First-principles data

Formula; Symmetry; Case; Method; Remark; Result
rutile-phase TiO2; -; film orientation (001), coherent with RuO2 substrate, space group P42/mnm, ideal rutile basis with a ≤ b; r2SCAN+rVV10; not checked against measurements; "lattice parameter a 4.466 Å; unit-cell dimension b 4.466 Å; unit-cell edge length c 3.006 Å; cell volume divided by the number of formula units 29.97 Å3"
GaN; P63mc; wurtzite phase, under uniaxial tensile stress in the [10-10] direction; r2SCAN; -; frequency of the softest non-translational phonon mode in a small supercell under 17.5% tensile strain (negative values denote imaginary modes) 3.16 THz
N on O's site in amorphous InGaZnO4 (cooled at 270 K/ps); -; at an O site originally bonded to Zn at 1.89 Å, Zn at 1.95 Å, Zn at 2.10 Å, In at 2.17 Å, Fermi level at the conduction band minimum, against ½N2 and ½O2; HSE06 (relaxed in HSE06); "a learned potential made the glass; not checked against measurements, and a related check on crystals missed; one site in one model"; "E_form, charge state +1 5.35 eV; E_form, charge state 0 4.57 eV; E_form, charge state -1 3.32 eV"
amorphous In-Ga-Zn oxide (In:Ga:Zn = 1:3:2); -; "O atom (bonded to 2 Ga and 1 Zn; 3.72 Å from the defect) at an O vacancy (charge +2; the missing O was bonded to 1 In and 2 Ga; nearest metals Ga at 2.2 Å, In at 2.6 Å, Ga at 3.0 Å, Zn at 3.4 Å and In at 3.5 Å)"; r2SCAN; "not checked against measurements; a learned potential made the glass; includes a lasting rearrangement of the glass; without the cell's charged background, about 0.2 eV higher per unit of positive charge; with the core hole its sign may differ"; "initial-state chemical shift of the O 1s binding energy from its mean in the defect-free film 0.47 eV; initial-state O 1s core-level shift (CLS) from the same atom's binding energy in the pristine structure -0.18 eV"
gas-phase reaction Mo(CO)5(py) → Mo(CO)5 + pyridine; -; py: pyridine; PBE0-D3(BJ); this method missed its lab check; "reaction enthalpy for bond cleavage at 298 K 137.3 kJ mol⁻¹; reaction entropy ΔS_r (298 K, 1 bar) 168 J/(mol K)"
amorphous Al2O3 surface with an F coverage of 7.2 nm⁻²; -; reaction Al* + F* + H(Me2amd)(g) → Al(Me2amd)* + HF(g) (Me2amd = N,N'-dimethylacetamidinate) at a top Al atom (originally bonded to 2 O and 2 F), surface area of 1.11 nm² per cell; HSE06-D3(BJ)//r2SCAN+rVV10; "not checked against measurements; one patch of a glass that a learned potential made; the surface is metastable, as it has a lower form"; ΔE_uptake of the ligand -0.41 eV
gas-phase ion-pair dissociation e⁻ + MnBr(CO)5 → Mn(CO)5⁺ + Br⁻ + e⁻; -; -; B2GP-PLYP-D3(BJ)//ωB97X-D3(BJ); not checked against measurements; E_th (thermochemical, 0 K) 7.37 eV
a Ga dangling bond (backed by three As) with added Cl near the interface of Al2O3 on In0.5Ga0.5As(110); -; 0.8 Å into the In0.5Ga0.5As from interface 2, the lower (110) face of In0.5Ga0.5As against Al2O3; HISS; "one site in one model; the site was built around H, so may be tight; a lower structure may be missing; the passivant also bonds to other atoms; includes a wider rearrangement of the stack; not checked against measurements"; "binding energy of Cl relative to a free Cl atom (positive if bound), charge state 0 before and after binding 4.78 eV; binding energy relative to an isolated Cl atom (positive if bound) with the Fermi level at the valence band maximum of In0.5Ga0.5As 3.35 eV; energy released on binding a free Cl atom with the Fermi level in the middle of the In0.5Ga0.5As band gap 3.77 eV; energy released on binding a free Cl atom with the Fermi level at the bottom of the In0.5Ga0.5As conduction band 4.18 eV"
gas-phase conversion of SiCl(CH3)3 to CH3Si(CH3)2SiH3 via silylation by SiH4 with release of HCl; -; -; ωB97X-D3(BJ); -; "Si–Cl interatomic distance for the bond that reacts in the first reactant 2.08 Å; Si-Cl Mayer BO (reacting bond, reactant 1) 1.09; Hirshfeld charge of Si in the first reactant 0.39 e; bond distance d(H–Si) (reactant 2, reacting bond) 1.48 Å; MBO(H–Si) for the reacting bond in the second reactant 0.96"
dissociation of adsorbed HCO into adsorbed CH and O on the Co/Si-terminated CoSi(100) surface; -; -; rev-vdW-DF2; this method missed its lab check; E_TS − E_IS, with the adsorbed reactant as initial state 0.81 eV
monoclinic HfO2; -; C-Mg pair (C(O)–Mg(Hf)), lowest-energy structure taken separately for each charge; DD-r2SCAN; not checked against measurements; V_rel (q = 0) 2.8 Å3
t-Hf0.5Zr0.5O2 (001) slab in vacuum (P42/nmc, 2 cation layers); -; indexed on a 3.6 × 3.6 × 5.2 Å cell, Hf and Zr in alternate planes, in-plane lattice relaxed, with areas as cut, bare, held to its symmetry; one-shot HSE06 on r2SCAN+rVV10 orbitals and geometries; not checked against measurements; ΔE_bulk of the parent phase relative to the m-phase (P21/c) 125.5 meV per cation
octafluorocyclobutane adsorbed on bare θ-TaN(0001), ending in Ta; -; molecularly adsorbed at 1.12 per nm²; r2SCAN+rVV10; "the surface is metastable, as it has a lower form; at best metastable, as a reacted form is lower in r2SCAN+rVV10"; shortest nonbonded F···Ta distance between adsorbate F and surface Ta 3.29 Å
wurtzite ZnO containing 33.3 at.% strontium relative to total cations; -; zero external stress, random alloy modelled by one Zn32Sr16O48 SQS; LDA; not checked against measurements; "lattice parameter a 3.411 Å; cell parameter c 5.362 Å"
reaction Ru(dmpd)2* + O* → Ru(dmpd)* + CH3C(CH2)CHC(CH3)CH2O* on Ru(0001); -; dmpd: 2,4-dimethylpentadienyl; r2SCAN+rVV10//rev-vdW-DF2; "the same calculation in rev-vdW-DF2 missed its lab check; only an estimate, as no saddle converged"; transition-state energy relative to the separately adsorbed reactants 0.93 eV
Si(100)-(2×1) passivated with one Br per dimer atom (two per dimer); -; etch step Br2(g) → Br (near the surface, with no covalent bond to it) + Br (on its neighbour Si), with none of the surface's bonds parted, where Br isn't free, but shares its unpaired electron with Br, 2.9 Å away (the first reaction of Br2 near the Si-Si back bond of (*Si)2(*SiBr)SiBr), surface area of 1.18 nm² per cell; HSE06-D3(BJ)//r2SCAN+rVV10 with a ωB97M-V cluster correction; not checked against measurements; adsorption energy before reaction (negative if bound) -0.26 eV
AlHF2 on the Al/Rh-terminated (110) surface of RhAl; -; -; rev-vdW-DF2; -; "minimum adsorbate–surface Al–Rh distance 2.48 Å; minimum Al-Al bond length between adsorbate and surface 2.73 Å; minimum adsorbate–surface F–Al distance 1.93 Å; minimum adsorbate–surface H–Rh distance 1.65 Å; length of the longest Al-F bond within the adsorbed species 1.81 Å; Al–H bond distance in the adsorbate 2.01 Å"
hydroxylated wurtzite ZnO(0001) with 5.6 bridging OH/nm²; -; reaction O-H* + Zr(NMe2)4 → O-Zr(NMe2)3* + HNMe2 (first ligand exchange), A = 1.08 nm² per surface cell; HSE06-D3(BJ)//r2SCAN+rVV10; "r2SCAN+rVV10 missed its lab check on barriers; other bonds change too; the polar slab has an unscreened field"; "ΔE‡ (from the start of the path) 0.18 eV; transition state energy with respect to the isolated reactants -2.79 eV; E_a,rev (from adsorbed products) 0.71 eV; overall activation energy, largest rise from any state to a later one, with desorption included 0.32 eV"
amorphous SiO2 with a methylated surface, used as a model of SiOCH, having 2.8 Si-CH3 and 1.4 OH per square nanometer; -; butyl(dimethylamino)dimethylsilane adsorbed, A = 1.45 nm² per cell; HSE06-D3(BJ)//r2SCAN+rVV10; "not checked against measurements; one patch of a glass that a learned potential made; the slab may have a lower form"; adsorption energy of the intact molecule, negative when bound -1.14 eV
H migration toward the Al-terminated (110) face of Al3Ta from below; -; hydrogen at 1.4 atoms per nm², moving from its lowest energy minimum at depths of 2.15 to 4.3 Å to its lowest at depths up to 2.15 Å; rev-vdW-DF2; not checked against measurements; "overall energy barrier without zero-point correction 0.34 eV; ΔE_ZPE (transition state minus initial state) 0 eV; attempt frequency ν_0 (T = 300 °C) 7.4e+12 s⁻¹"
1T-HfS2; P-3m1; Sc substitutional on Hf (Sc(Hf)); DD-RSH-CAM; this method missed its lab check; "most positive thermodynamically stable charge state 0.00 e; lowest stable charge state q -1 e"
gas-phase reaction AlMe2Et → AlHMe2 + C2H4; -; -; r2SCAN-D4//PBE0-D3(BJ); "the same calculation in ωB97M-V missed its lab check; the saddle lies below the separated products"; single-step barrier height in enthalpy at 298 K 111.1 kJ mol⁻¹
SiBr4/MoSi2(10-11) (hexagonal phase, Si termination); -; -; detailed balance with unit sticking on r2SCAN+rVV10//rev-vdW-DF2; the same calculation in rev-vdW-DF2 missed its lab check on binding energies; "log10(k_d/s⁻¹) for desorption at 200 °C 11.4; log10(k_d/s⁻¹) for desorption at 300 °C 12.2; log10(k_d/s⁻¹) for desorption at 400 °C 12.8"
gas-phase BF2(NH3) fragmenting into BF(NH3) and atomic fluorine; -; -; CCSD(T)//ωB97X-D3(BJ); "not checked against measurements; a ligand is only loosely held, with no true bond"; D_0 5.43 eV
polar orthorhombic (Pca21) ZrO2 with Ti on 6.25% of the cation sites; -; (001) film at 0% biaxial strain, one quasi-random Zr30Ti2O64 cell, uniform polarization reversal with the polar and spacer layers swapping roles; HSE06 on r2SCAN+rVV10 geometries; -; theoretical VBM–CBM gap (at the transition state) 4.9 eV
cubic Y2O3; -; Sb substitutional on Y (Sb(Y)), site 8a, first coordination shell 6 × O, average site–O distance 2.28 Å; r2SCAN with HSE06 band edges; -; "most positive thermodynamically stable charge state 2 e; lowest stable charge state q -2 e"
ZrSi2; Cmcm; interstitial H, another low site, H next to 1 Si and 2 Zr, 1.47 Å from the nearest ideal Si site; r2SCAN; -; "shortest hydrogen-silicon distance 1.62 Å; shortest hydrogen-zirconium distance 2.03 Å"
In2O3 in the amorphous state; -; O atom (bonded to 3 In at 2.14 to 2.18 Å), defect-free, melt-quenched sample 1; HSE06 on r2SCAN geometries; "such values missed their lab check; a learned potential made the glass"; oxygen-17 quadrupolar coupling C_Q 4.92 MHz
aqueous conversion of [Ta(C10H12N2O8)(OH)(H2O)] (square antiprismatic, singlet, ligand bound by 2 amine N and 4 carboxyl O) to [Ta(C10H12N2O8)(OH)] (pentagonal bipyramidal, singlet, ligand bound by 2 amine N and 4 carboxyl O); -; "balanced by liquid water; ligand, in any protonation state: ethylenediaminetetraacetate"; r2SCAN-D4/SMD//B3LYP-D4 with no outer waters; not checked against measurements; standard Gibbs energy change (ΔG°, 25 °C) -12.2 kJ mol⁻¹
(La, Al) co-substituted perovskite SrTiO3 (1 La on Sr sites and 1 Al on Ti sites per 4 formula units); -; lowest-energy configuration sampled, (110) thin film at +2% biaxial epitaxial strain, space group P1, a ≤ b in pseudocubic notation, monodomain at 0 K and constant strain; PBEsol; "the same calculation in r2SCAN+rVV10 missed its lab check; functionals disagree on how polar it is; for one orientation of the dopants; the cell is polar, so this may be a frozen ferroelectric's response; omits the quantum motion that keeps real SrTiO3 non-polar"; "average static dielectric constant 124; out-of-plane static dielectric constant 89.2; static κ along the a axis 138; static κ along the b axis 94.4; static dielectric constant along c 141"
initially bare diamond(100), with symmetric dimers (2×1), after adsorbing 19.8 H per nm²; -; 1.01 nm² cell; r2SCAN+rVV10; "a rebuilt layer, which a real surface needn't reach; r2SCAN+rVV10's magnetism here may be an artefact"; "Q_Bader (mean, before modification) of surface C that ends up bonded to 1 added H -0.04 e; avg. Bader partial charge, surface C carrying 1 added H, after modification 0.01 e; ⟨d(C–C)⟩ of the intact back bonds before modification for surface C bonded to 1 of the added H atoms 1.469 Å; mean bond distance from surface C carrying 1 added H to its back-bonded C neighbors, intact bonds, after modification 1.563 Å"
gas-phase abstraction Ir(EtCp)(chd) + OH → Ir(cyclo[C(CHCH3)CHCHCHCH])(chd) + H2O; -; chd: 1,3-cyclohexadiene; ωB97X-D3(BJ); -; "ΔS of reaction at 1 bar and 298 K 18.5 J/(mol K); ΔZPE of reaction -4.6 kJ mol⁻¹"